Computed values

We ran GGA-PBEsol on monoclinic Tl3Cu5O4 [No. 5] and found that its average Tl-site bond length (first coordination sphere) is 2.675 Å.